amorphous Ga-Zn-O with Ga:Zn = 2:1, O atom (bonded to 2 Ga and 1 Zn; 2.90 Å from the defect) at an O vacancy holding one H (charge -1; as H on metal; the missing O was bonded to 3 Ga; nearest metals Ga at 1.8 Å, Ga at 2.4 Å, Ga at 2.5 Å, Ga at 2.6 Å and Zn at 3.0 Å) / DFT-r2SCAN (remark: not checked against measurements; a learned potential made the glass; metals trap two of the electrons, and in HSE06 such forms are almost never as stable as charge +1; without the cell's charged background, about 0.2 eV higher per unit of positive charge; with the core hole its sign may differ) / initial-state contribution to the O 1s binding energy shift from the average over O atoms in the defect-free film -0.50 eV / O 1s binding energy shift without final-state effects, relative to the same atom in the absence of the defect 0.05 eV
cubic copper (space group Fm-3m, No. 225), Mg substitutional (Mg_Cu) / RPBE + defect scattering theory / residual resistivity per atomic percent in the dilute limit 0.595 μΩ cm per at.%
clean Cu(111) surface versus an a-Ta2O5 surface with 4.7 OH groups per nm², initial uptake of dichlorobis(cyclopentadienyl)hafnium with no inhibitor, precursor at 10 Pa / transition-state theory on rev-vdW-DF2//r2SCAN+rVV10 (no better than guessing on published processes) (remark: this method missed its lab check on sticking probabilities; first steps on ideal surfaces, not a film's selectivity; one patch of a glass that a learned potential made; the limits are for a further step that takes 1 s or no time; the slab has a lower form; this approach missed its lab check on selectivity; uptake on Cu(111) may be too high) / lower bound on log10 of the ratio of uptake rates, Cu(111) to Ta2O5, at 150 °C -10.1 / lower bound on log10 of the ratio of uptake rates, Cu(111) to Ta2O5, at 250 °C -9.8 / lower bound on log10 of the ratio of uptake rates, Cu(111) to Ta2O5, at 350 °C -8.0 / orders of magnitude by which uptake on Cu(111) is faster than on Ta2O5 at 150 °C, upper limit -3.2 / orders of magnitude by which uptake on Cu(111) is faster than on Ta2O5 at 250 °C, upper limit -2.7 / orders of magnitude by which uptake on Cu(111) is faster than on Ta2O5 at 350 °C, upper limit -2.0
reaction [Fe(H2O)6]³⁺ + C2H4NO2⁻ ⇌ [Fe(C2H5NO2)(OH)(H2O)4]²⁺ + H2O in aqueous solution, ligand, in any protonation state: glycinate / PBE0-D3(BJ)/SMD//B3LYP-D4 with 12 explicit outer waters (remark: the same calculation in ωB97M-V/SMD missed its lab check; the method's mean absolute error on like measurements is 2.2 log units) / log10 of the stability constant at 25 °C 10.0
α-cristobalite SiO2(101) surface with 4.9 single silanol groups per nm², band of the Si-O stretch of OH bonded to Si (mixed with the motion of the slab's own bonds; bend of OH bonded to Si; one mode per cell) at the reacting site before the step O-HfCl3* + H2S → O-HfCl2(SH)* + HCl (earlier: HfCl4 binds at O-H and loses Cl as HCl), 1.6 nm² cell / rev-vdW-DF2 / bond length averaged over the stretching bonds 1.633 Å
HfO2 (polar orthorhombic Pca2₁) doped with Ca on 6.25% of the cation sublattice and charge-balanced by vacancies on 3.12% of O sites, (001) film at +2% biaxial strain, one quasi-random Hf30Ca2O62 cell, single domain, axis 1 the long one and 3 along the polarization as counted from fluorite / DFT-r2SCAN (remark: not checked against measurements) / stiffness matrix element C11 201 GPa / stiffness matrix element C22 340 GPa / stiffness matrix element C33 344 GPa / stiffness matrix element C23 100 GPa / stiffness matrix element C13 55 GPa / stiffness matrix element C12 54 GPa
Mo_3 on clean monoclinic HfO2(-111), unreacted with the surface / DFT-PBEsol (remark: the same calculation in r2SCAN+rVV10 missed its lab check; a much lower form may have been missed; the flat form isn't level) / energy of the heaped or upright form less the flat-lying form 1.44 eV
cubic yttrium(III) oxide (space group Ia-3, No. 206), Ni-on-Y substitution (Ni_Y), on the 8a site with 6 O neighbours at a mean 2.28 Å / DFT-HSE06 (remark: this charge state isn't settled) / d_NN(Ni–O) at q = -1 2.21 Å / off-centre displacement of the Ni atom at charge -1 0.03 Å / d_NN(Ni–O) at q = -2 1.89 Å / off-centre displacement of the Ni atom at charge -2 1.04 Å / d_NN(Ni–O) at q = -3 1.87 Å / off-centre displacement of the Ni atom at charge -3 1.39 Å
gaseous Ti(C10H21N3)(C5H5)2 (C10H21N3 has SMILES CC(C)N=C([N-]C(C)C)[N-]C(C)C), from the crystal with space group P21/c, 4 formula units per primitive cell / r2SCAN on an unrelaxed geometry taken from a crystal (remark: the crystal's bond lengths may be wrong, to judge by measurements) / energy of the S = 1 state relative to the S = 0 state 1.0 kJ/mol
solid C6H16F4N2Si (SMILES C[N+]1(C)CC[N+](C)(C)[Si-2]1(F)(F)(F)F), molecular crystal, space group P21, 2 formula units per primitive cell / rev-vdW-DF2 (remark: this method missed its lab check on differences between like compounds; probably too high, as the crystal has no thermal expansion or disorder) / entropy of sublimation at 298 K and 1 bar 200 J/(mol K)
Lu+Nb co-substituted Hf0.5Zr0.5O2 with the tetragonal P42/nmc structure (cation-site fractions: 12.5% Lu, 12.5% Nb), stress-free, one quasi-random Hf12Zr12Lu4Nb4O64 cell / DFT-HSE06 (remark: the same calculation in r2SCAN+rVV10 missed its lab check) / ε_r^S (static, mean) 37.5 / lowest principal static dielectric constant at constant strain 21.6 / intermediate principal value of the clamped static dielectric tensor 43.4 / highest principal static relative permittivity at constant strain 47.4
ZrO2 (polar orthorhombic Pca2₁) doped with Mn on 6.25% of the cation sublattice and charge-balanced by vacancies on 3.12% of O sites, stress-free, one quasi-random Zr30Mn2O62 cell / DFT-HSE06 (remark: not checked against measurements) / calculated bandgap energy (counting any defect levels) 3.67 eV
Y substituting for Hf in an orthorhombic Hf0.5Zr0.5O2 capacitor with TiN(111) electrodes and 5.6 additional O atoms per nm², 2.9 Å from the electrode's outer plane at interface 1, at a site bonded to 7 O, 6.3×10¹³ per cm² / DFT-PBEsol (remark: one site in one model; not checked against measurements) / formation energy at the electrode's Fermi level (against hcp Y and hcp Hf) -1.61 eV
In-Ga-Zn oxide (amorphous, 4:2:3 metal atomic ratio), Ga atom (bonded to 5 O; 3.78 Å from the defect) at an O vacancy holding one H (charge +1; as H on metal; the missing O was bonded to 3 In and 1 Zn; nearest metals In at 2.1 Å, In at 2.3 Å, Zn at 2.3 Å, In at 2.4 Å and Zn at 3.2 Å) / HSE06 on r2SCAN geometries (remark: such values missed their lab check; a learned potential made the glass; the sign means little, as η is near 1) / C_Q(⁷¹Ga) -7.6 MHz
porous organosilicate glass (SiCOH) with two methyl groups to three Si (modelled as Si27C18O45H54), one Ne atom, at one cell's bottleneck, centred 2.89 Å from the nearest atom of the undisturbed glass, closest contact Ne to H 2.91 Å / transition-state theory on r2SCAN+rVV10 (remark: not checked against measurements; the glass is a bond-switching model; may be far too high, as there is hardly a barrier; a lower path may be missing; the top is approximate, as no saddle converged; uncertain by an order of magnitude or more; a real film may be far more permeable) / log₁₀ gas permeability in mol·m/(m²·s·Pa), that cell, dilute limit, 25 °C -11.4 / log₁₀ gas permeability in mol·m/(m²·s·Pa), that cell, dilute limit, 200 °C -11.7 / log₁₀ gas permeability in mol·m/(m²·s·Pa), that cell, dilute limit, 400 °C -11.8
cubic IrAl (space group Pm-3m, No. 221), Co substituting for Al at the (110) antiphase boundary, with a shift of 1/2[1-11], after sliding sideways from the ideal structure / PBEsol on r2SCAN geometries (remark: not checked against measurements; the reference site may not be converged; a structure wasn't relaxed in its final electronic state) / segregation energy at the site closest to the fault plane (negative = bound) 0.359 eV / ΔE_seg (most favorable site near the fault, negative = segregation favored) 0.252 eV